Simulation summary

At the BEEF-vdW level, CrNi<sub>2</sub>Pd [P4/mmm, #123] shows a net magnetic moment of 0.57 μB per atom. According to HSE, LiTl2AlCl6 [Fm-3m] has a calculated smallest direct gap of 5.306 eV. According to r²SCAN, Zr2PdAuCu2In2 [P-4m2] (on the lattice of Zr2PdNiCu2In2) has a resistivity from phonons at 300 K (in the basal plane) of 17.02 μΩ cm, a resistivity from phonons at 300 K (along c) of 18.60 μΩ cm, an electron-phonon coupling constant λ of 0.226 and an electrons' mean free path at 300 K of 12.32 nm. At the GGA-PBEsol level, GaSbO<sub>4</sub> [P2/c, #13] shows an elastic Debye temperature of 570.0 K. At the GGA-PBEsol level, Sc<sub>2</sub>In<sub>3</sub>GaN<sub>6</sub> [C2/m, #12] shows a mean electron effective mass of 0.19 electron masses. According to GFN1-xTB (tight binding), ZrPt<sub>7</sub> [Fm-3m, #225] (remark: without LO-TO splitting) has a highest zone-center phonon frequency of 150 cm⁻¹. According to HSE, Y2AuCu [P4/mmm] has a volume of 22.4 Å³ per atom. According to PET-OMat-S (machine-learned potential), Hf3TiGe2 [Fmm2] has a volume of 18.8 Å³ per atom. According to rVV10, TiSn2Se6 [C2/m] has a density of states within about 0.2 eV of the Fermi level of 0.365 states/eV per atom, a shear modulus (Hill average) of 15.53 GPa, a Young's modulus (Hill average) of 40.80 GPa and a Poisson's ratio (Hill average) of 0.314. At the AM05+SOC level, Ca<sub>2</sub>LaSi<sub>6</sub> [P6/mmm, #191] (remark: doubtful: it includes the strain energy of another functional's geometry) shows a formation energy of -0.47 eV per atom. According to PBEsol+D3(BJ), In<sub>6</sub>TeS<sub>5</sub> [Cm, #8] has a formation energy of -0.56 eV per atom. At the r²SCAN level, CsK4H5 [C2/m] (-1% biaxial strain in the (001) plane) shows a lattice constant a of 13.49 Å, a lattice constant b of 4.050 Å, a lattice constant c of 10.16 Å, a density of 2.017 g/cm³, a mean distance to the nearest neighbour of 2.789 Å and a shortest distance from Cs to its first shell of neighbours of 3.049 Å. At the PET-OMat-S (machine-learned potential) level, Y2ZrAg3 [P-3m1] shows an elastic constant C44 of 15.34 GPa, a Poisson's ratio (Hill average) of 0.377, a longitudinal speed of sound in a polycrystal of 3.682 km/s, a transverse speed of sound in a polycrystal of 1.635 km/s and an elastic Debye temperature of 193.5 K. At the optPBE-vdW level, TiNb<sub>3</sub>S<sub>5</sub>Se<sub>3</sub> [P3m1, #156] shows a formation energy of -1.13 eV per atom. At the r²SCAN level, HfTi3Zn2 [P-3m1] (remark: doubtful) shows a formation energy of -0.15 eV per atom. According to r²SCAN, NbO [Pm-3m, #221] (+3% biaxial strain parallel to (110), zero out-of-plane strain) (remark: without LO-TO splitting) has a highest zone-center phonon frequency of 430 cm⁻¹. At the SCAN+rVV10 level, CsClF6 [R-3m] (-2% uniaxial strain along [11-20]) shows a volume of 16.5 Å³ per atom. According to r²SCAN, Y2ScNa3O6 [C2/m] (on the lattice of Y2ScCu3O6) (remark: without LO-TO splitting) has a highest zone-center phonon frequency of 776 cm⁻¹. According to r²SCAN, BaMgAg<sub>2</sub>Al<sub>2</sub> [P-3m1, #164] has a lowest optical phonon at the zone centre (negative if imaginary) of 69.14 cm⁻¹. According to GGA-PBEsol, BeZn<sub>3</sub>S<sub>4</sub> [P-43m, #215] has a volume of 17.9 Å³ per atom. At the OFR2 level, RhPb<sub>2</sub> [Fm-3m, #225] shows a density of states within about 0.2 eV of the Fermi level of 0.498 states/eV per atom and a mean Fermi velocity of 7.451 10⁵ m/s. According to r²SCAN, Ga<sub>2</sub>Al<sub>3</sub>O<sub>8</sub> [C2/m, #12] (-1% biaxial strain parallel to (010)) has a lowest optical phonon at the zone centre (negative if imaginary) of 161.5 cm⁻¹. According to LDA, Au<sub>3</sub>N [Pm-3m, #221] (remark: doubtful: the gap is so narrow that the bands may be inverted) has a hole mass (harmonic mean over directions) of 0.126 m_e. At the PET-OMAD-S (machine-learned potential) level, PbHgSTe [Pmm2, #25] (remark: without LO-TO splitting) shows a highest zone-center phonon frequency of 215 cm⁻¹.